DFT results

Calculations on SnZnO2 in P-6m2 with PBE+U yield a calculated band gap of 0.00 eV.

With DFT (LDA), we obtain for Co2Ru in P-3m1 a calculated band gap of 0.00 eV.

Calculations on GeO4Zr in P-4m2 with HSE06@PBE yield a calculated band gap of 2.31 eV.

Calculations on Al2CS in R3m with GW (G0W0@PBEsol) yield a calculated band gap of 1.78 eV.